## ordered Ba0.75Sr0.25O(1 3 0) slab in Cmmm, no. 65, terminated by a half-occupied layer of BaSr over O
r²SCAN results
directionally averaged tensile surface stress: 0.1 N/m

## antifluorite Na2S, Br_S defect
r2SCAN with HSE06 band edges results
(0/+1) defect level above the top of the valence band: 3.42 eV
(0/+1) defect level below the bottom of the conduction band: 0.11 eV

## intermetallic TaW(1 0 0) slab in Fd-3m, no. 227, terminated by a half-occupied layer of TaW over TaW
r²SCAN results
work function Φ: 3.70 eV

## monoclinic Ba2MgSi2O7(0 1 0) slab, terminated by 2 Ba over 2 O, from the bulk band edges
r²SCAN results
conduction band minimum below the vacuum level: -1.08 eV

## BaNbSbO6 in P-31c, no. 163, small hole polaron
r²SCAN results
EST: 0.80 eV
height of the level above the top of the valence band: 2.38 eV
strain energy of the distorted lattice: 1.58 eV

## La2AgP2O in C2/m, no. 12, small hole polaron
r²SCAN results
remark: no self-trapped carrier was found
EST: 0.00 eV

## C12H8CdN8S2 in P-1, no. 2, V_S^× defect, S-rich regime
r2SCAN+rVV10 results
formation energy before relaxation: 1.61 eV
change in net magnetic moment: 0.0 μ_B

## Rb2Li14Pb3O14 in Immm, Al on Pb's site, site 2c at 0.5 0.5 0
HSE06 results
(-1/0) defect level above the top of the valence band: 1.10 eV
(-1/0) defect level below the bottom of the conduction band: 2.33 eV

## HfIr3 in Pm-3m, (110) surface, ending in half a plane of Ir over HfIr
r²SCAN results
surface energy γ: 2.96 J/m²

## TaMo2O8 (tantalum molybdenum oxide) in Cm, no. 8, pair of Mo_Ta and Ta_Mo antisite defects, charge: 0
r2SCAN+U results
formation energy of a pair of neighbouring anti-site defects: 0.06 eV

## ordered Ga0.5Al1.5O3 in R-3, no. 148
r²SCAN results
energy above the hull (EAH): 13 meV atom⁻¹
crystal binding energy relative to isolated atoms: 6.06 eV/atom
density ρ: 4.66 g/cc

## α-Sr3(PO4)2, O_i defect
r2SCAN with HSE06 band edges results
remark: further charges may be stable
no. of unpaired e⁻ (charge +2): 0.00
no. of unpaired e⁻ (charge +1): 1
no. of unpaired e⁻ (charge 0): 0.00
no. of unpaired e⁻ (charge -2): 0.00